Simulation summary

* rutile tin(IV) oxide (P42/mnm, No. 136): HSE06 hybrid DFT calculated Eg^dir 2.403 eV [experimental value: band gap = 3.5 eV (approximate)]